hydrogenated amorphous silicon carbonitride (SiCN:H) with 21% H (modelled as Si46N32C26H28), reaction Si-H + HBr → Si-Br + H2 of one molecule with one Si-H bond, at one 1.49 Å bond picked for a low transition state, with the attacked Si bonded to H at 1.49, N at 1.81, C at 1.94 and C at 2.13 Å, and the leaving H to 1 Si
functional: PBE0-D3(BJ) on r2SCAN+rVV10 geometries
remark: the glass is a bond-switching model; this glass's gap and easiest reactions may be those of defects
calculated Eg (Γ point, unreacted cell without the molecule): 3.17 eV
calculated reactant-state energy gap of the cell at the Gamma point (molecule alongside): 3.20 eV
calculated Γ-point electronic gap of the cell in the reaction's final state: 3.00 eV

oxidation of the Si–Ge bond in the SiGe cluster model Si(GeH₃)(OH)₂-GeH₃ by HO₂⁻ in water, microsolvated by 6 additional H2O, c(etchant) = 1 mol/L, oxidation in multiple steps
functional: PBE0-D3(BJ)/SMD//B3LYP-D4
remark: this method missed its lab check; the change with temperature is unreliable; ωB97M-V's barriers for Ge and SiGe are far above those from measured etch rates
log10 of the reaction rate per bond in 1/s from the Eyring equation at 80 °C with 1 M etchant: 5.8

monolayer MoS₂ with one in 16 top-layer S atoms missing, etch step SF4(g) → F (on 3 Mo) + SF3 (near the surface, with no covalent bond to it) (SF4 breaking its S-F bond), 1.40 nm² supercell
functional: HSE06-D3(BJ)//r2SCAN+rVV10
remark: not checked against measurements; its electronic state is in doubt; the path was followed in a higher electronic state
reverse activation energy: 0.93 eV

product complex of the gas-phase silylation Co(tmeda)Cl2 + SiH2Cl2 → Co(SiHCl2)(tmeda)Cl + HCl, quartet; tmeda: tetramethylethylenediamine
functional: r2SCAN-D4//ωB97X-D3(BJ)
remark: not checked against measurements
enthalpy change from the free reactants at 298 K: 70.3 kJ/mol